Calculated properties

perovskite-type SrZrO3 co-doped on the Zr sublattice with 1 In and 1 Ta per 8 formula units (zero-stress geometry in P-1, lowest-energy atomic arrangement found, axes chosen so that a_pc ≤ b_pc ≤ c_pc) was studied in LDA (remark: the same calculation in r2SCAN+rVV10 missed its lab check), where its soft-mode frequency along a equals 127 cm-1, its soft-mode frequency along b equals 154 cm-1, its soft-mode frequency along c equals 156 cm-1, its soft-mode share of the ionic permittivity along a equals 0.11, its soft-mode share of the ionic permittivity along b equals 0.15 and its soft-mode share of the ionic permittivity along c equals 0.15. Within r²SCAN ΔSCF on HSE06 geometries, a C atom (bonded to 1 H at 1.09 Å and 3 Si at 1.86 to 1.90 Å; bonded to the added H; 2.2 Å into the 4H-SiC from the interface) at a Si vacancy with added 2 H (charge 0; 2.1 Å into the 4H-SiC from the interface) in a stack of SiO2/4H-SiC(11-20) (remark: atoms' shifts narrowly missed their lab check; one small model of the interface) is found to have a core-level C 1s binding-energy shift (relative to the mean line inside the 4H-SiC without the defect) of 0.09 eV. an unsupported (100) nanosheet comprising 6 cationic layers of orthorhombic Pca21-ZrO2 (polarization along c, 1×2 in-plane cell, no adsorbates, 1 Ce-for-Zr substitutions per 51 Å² cell, dopants one cation layer below the surface) was studied in r²SCAN+rVV10 (remark: not checked against measurements), where its solution energy (taking up fluorite CeO2 and giving off monoclinic ZrO2) equals 0.521 eV per Ce and its change on doping in the vacuum-level step (face near the dopants minus far face) equals -0.06 eV. An Y(Ge) center in rutile germanium dioxide [P42/mnm, #136] (in the q = -1 charge state) was studied in PBEsol (partly with r²SCAN force constants) + T-matrix (remark: not checked against measurements; the defect's scattering is probably a little low; a charged defect's resonance can depend on the cell's size; rough, as an atom is too loosely held to be harmonic), where its lowest resonant phonon-scattering frequency (sharp or broad, from the scattering phase shifts) equals 0.76 THz. Within optB86b-vdW on r²SCAN geometries, dissolved Be in tantalum nitride [P-62m, #189] (rich limits from the elemental reference phases or the onset of spontaneous vacancy formation, neglecting secondary compound phases) (remark: the same calculation in r2SCAN missed its lab check; may not be converged with the cell's size; this route is in doubt) is found to have an equilibrium activation energy of diffusion by Ta vacancies, from its most stable site (Ta-rich) of 6.86 eV and an equilibrium activation energy of diffusion by Ta vacancies, from its most stable site (N-rich) of 4.18 eV. A Cl atom (bonded to 2 Al of the surface; one of 2 alike) of the adsorbed product of the step WCl4* → WCl3* + Cl* (earlier: WCl5 dissociates at its bond to Cl) on adsorbate-free Al (111) facet (surface concentration Γ = 0.91 nm⁻²) was studied in RPBE ΔSCF on r²SCAN+rVV10 geometries (remark: its lab check passed, but had no case like this; the product may have lower forms), where its core-level Cl 2p3/2 binding energy (from the Fermi level, calibrated to one measured line) equals 199.08 eV. The etch step (*N)(*O)2SiF + HF(g) + NH3(g) → (*N)(*O)SiF2 + *OH + NH3(g) (HF breaking the Si-O back bond, with NH3 as the proton's relay) on a-Si2N2O with coverages of 1.7 nm⁻² for NH2, 3.4 nm⁻² for OH and 3.4 nm⁻² for NH (initial d(Si–F) = 1.59 Å, d(Si–O) = 1.62 and 1.62 Å, d(Si–N) = 1.70 Å at the reacting Si, cleaved bond 1.62 Å, cell area 1.18 nm²) was studied in r²SCAN+rVV10 (remark: its edge-sharing tetrahedra may be unusually reactive; one patch of a glass that a learned potential made; one site of one small amorphous model; the surface is metastable, as it has a lower form), where its highest occupied level of the slab (after the step, with any gaseous product gone, relative to vacuum) equals -6.10 eV, its lowest unoccupied level of the slab (after the step, with any gaseous product gone, relative to vacuum) equals -1.58 eV and its change in the cell's outward dipole (after the step, with any gaseous product gone, from the surface before the step) equals -0.04 e Å. An O atom (bonded to 3 Ga; 2.60 Å from the defect) at an O vacancy holding one H (charge +1; as H on metal; the missing O was bonded to 2 Ga and 1 Zn; nearest metals Ga at 1.7 Å, Zn at 1.8 Å, Ga at 3.0 Å, Zn at 3.3 Å and Ga at 3.5 Å) in amorphous Ga-Zn oxide (Ga:Zn = 2:1) was studied in HSE06 on r²SCAN geometries (remark: such values missed their lab check; a learned potential made the glass), where its quadrupole coupling C_Q of ¹⁷O equals 5.13 MHz.